Simulation summary

## Ba₂In₂O₅ (100)/BaO₂ (001) junction
r2SCAN+rVV10 with HSE06 band edges results
valence offset (film less substrate): 0.0210 eV
conduction offset (film less substrate): -1.66 eV

## HfN (100)/Ti (101̄0) interface
r2SCAN+rVV10 results
work of separation: 3.54 J/m²
shortest distance across: 2.17 Å
contact potential: -1.76 eV

## P4/nmm NdOCl(001) on Cmcm Ta3N5(001)
r2SCAN+rVV10 with HSE06 band edges results
remark: 4f levels left out
valence offset (film less substrate): -3.22 eV
conduction offset (film less substrate): 0.480 eV

## RuB₂ (001)/Cu₃AsS₄ (010) interface
r2SCAN+rVV10 results
remark: this method failed a lab check: work of separation
work of separation: 2.31 J/m²

## BaS (100)/CdP₂ (010) junction
r2SCAN+rVV10 with HSE06 band edges results
valence offset (film less substrate): -1.53 eV
conduction offset (film less substrate): -0.582 eV

## bilayer with ZrSeS on top of Bi₂Te₂S
r2SCAN+rVV10 with HSE06 band edges results
electron barrier from the lower sheet into the upper: 0.126 eV

## CeO₂ (110)/La₃TaO₇ (001) junction, lattice match 2
r2SCAN+rVV10 with HSE06 band edges results
valence offset (film less substrate): -0.634 eV
conduction offset (film less substrate): -2.08 eV

## NbGe₂ (0001)/Mg₄Nb₂O₉ (0001) interface
r2SCAN+rVV10 results
remark: this method failed a lab check: work of separation
work of separation: 1.10 J/m²

## W₂B (001)/Cu (100) interface
r2SCAN+rVV10 results
work of separation: 4.71 J/m²
shortest distance across: 2.59 Å
contact potential: 0.471 eV

## GaSb/In₀.₁₂₅Ga₀.₈₇₅As₀.₄₃₇₅Sb₀.₅₆₂₅ interface, pseudomorphic on In₀.₁₂₅Ga₀.₈₇₅As₀.₄₃₇₅Sb₀.₅₆₂₅(001)
HSE06 with spin–orbit coupling results
electron barrier from the first layer into the second: -0.486 eV
hole barrier from the first layer into the second: 0.325 eV
calculated first layer's gap: 0.700 eV
calculated second layer's gap: 0.538 eV

## P63/mmc Mg(0001) on C2/m TaAs2(20-1), fit 2
r2SCAN+rVV10 results
work of separation: 1.98 J/m²
shortest distance across: 2.58 Å
contact potential: -1.29 eV

## LaPd₃ (110) deposited on Sr₂GeSe₄ (100), lattice match 2
r2SCAN+rVV10 with HSE06 band edges results
remark: this method failed a lab check: a barrier's change between two metals on one substrate
electron barrier: 0.476 eV
hole barrier: 2.16 eV

## PtS (101)/InSe (0001) [P6₃/mmc] junction
r2SCAN+rVV10 with HSE06 band edges results
valence offset (film less substrate): -0.188 eV
conduction offset (film less substrate): 0.257 eV

## KNdTe₂ (0001)/hexagonal MoTe₂ (0001) junction
r2SCAN+rVV10 with HSE06 band edges results
remark: 4f levels left out
valence offset (film less substrate): 1.20 eV
conduction offset (film less substrate): 1.58 eV

## a-SiO₂/a-HfO₂ heterostructure with a ternary oxide interlayer of 50 cation% Na and 50 cation% Ti
r²SCAN results
remark: a learned potential made the glass
threshold shift: -0.970 V
added thickness: 1.99 Å
energy per cation from its crystalline oxide: -0.705 eV

## Pt₂B (0001)/ScAl₃N₄ (010) [wurtzite (11-20)] interface, lattice match 2
r2SCAN+rVV10 results
shortest distance across: 2.07 Å
interface dipole: 1.73 eV

## I4/m Ta4N5(001) on Pn-3m SiC2N4(100)
r2SCAN+rVV10 results
shortest distance across: 2.07 Å
interface dipole: -3.92 eV

## cubic La₂O₃ (110)/MgAl₂O₄ (110) junction
r2SCAN+rVV10 with HSE06 band edges results
valence offset (film less substrate): 1.30 eV
conduction offset (film less substrate): -1.06 eV

## NaCl (100)/rhombohedral BaTiO₃ (112̄0) interface
r2SCAN+rVV10 results
work of separation: 0.530 J/m²
shortest distance across: 2.27 Å
interface dipole: -0.0166 eV

## ZB gallium monoarsenide
r2SCAN+rVV10 results
formation energy: -0.44 eV per atom
measured: formation enthalpy -71 kJ/mol (298 K)

## LaGa₂ (101̄1)/CuAlTe₂ (110) interface
r2SCAN+rVV10 results
shortest distance across: 2.41 Å
interface dipole: -1.09 eV

## I-42d CuAlTe2(001) on Fd-3m Si(100)
r2SCAN+rVV10 results
shortest distance across: 2.19 Å

## YZr₄N₄ in I4/m, tetragonal
r²SCAN results
bulk modulus: 199 GPa

## LiAlGe (110)/cubic LaAlO₃ (110) interface
r2SCAN+rVV10 results
work of separation: 1.54 J/m²
shortest distance across: 1.80 Å
interface dipole: 0.362 eV